NpAsSe (P4/nmm) by OFR2 → net magnetization 1.22 μB per atom
La2CuN3 (Immm), +2.4% isotropic strain within the (100) plane by r2SCAN → net magnetization 0.06 μB per atom
K2BaIrO4 (I-4m2) by PBEsol → net magnetization 0.00 μB per atom
MnIr2Al4 (R-3m) by PBEsol → net magnetization 0.44 μB per atom
Mn3Si (Pm-3n), fixed Mo3Si cell by r2SCAN → net magnetization 2.75 μB per atom
NiAlCl6 (C2/m), +4.5% biaxial strain in the (100) plane, other dimensions held by HSE06 → net magnetization 0.12 μB per atom
MoCl4 (Cmmm) by HSE06 → net magnetization 0.00 μB per atom
YMnCoGe2 (I-4m2) by GAM → net magnetization 0.91 μB per atom
Hf2FeCo6 (C2/m), +1% isotropic strain within the (010) plane by PBEsol → net magnetization 0.87 μB per atom
paramontroseite VO2, uniaxial strain ε = +1% along [001] by BEEF-vdW → net magnetization 0.33 μB per atom
ScTiMn4 (P4/mmm) by PBEsol+SOC → net magnetization 0.25 μB per atom
Nb8AlCo3Mo4 (Pm-3m) by BEEF-vdW → net magnetization 0.17 μB per atom
Li7Mn5O12 (P2/m) by r2SCAN (remark: doubtful: the run may have ended in a false, metastable or unconverged electronic or spin state) → net magnetization 0.70 μB per atom
Cu4P6N12O (I-43m) by PBEsol → net magnetization 0.17 μB per atom
Ta5VCo10 (Immm), -1.5% isotropic strain within the (001) plane by HSE06 → net magnetization 0.54 μB per atom
Sn2NiF6 (P-3), FM state by LDA+U → net magnetization 0.22 μB per atom
MnFe2Co4Ni2 (P3m1), on the lattice of MnFe2Co4Pd2 by HSE06 → net magnetization 2.13 μB per atom
MnCuCo4Sn2 (P4/mmm) by HISS (remark: doubtful: it relaxed to a cell whose proportions differ from the given one's by over 8%) → net magnetization 1.41 μB per atom
NaFeF6 (R-3) by r2SCAN → net magnetization 0.38 μB per atom
SnCu3O4 (Pc) by HSE06 → net magnetization 0.13 μB per atom
Ti2Si2O7 (C2/m), fixed Sc2Si2O7 cell by r2SCAN → net magnetization 0.18 μB per atom
La5V2O12 (C2/m), FM state by HSE06 → net magnetization 0.05 μB per atom
MnFe11Pt2Pd2 (Amm2) by PBEsol → net magnetization 2.10 μB per atom
Fe5CoRh2 (I4/mmm), -1.5% biaxial strain in the (001) plane by HISS → net magnetization 2.40 μB per atom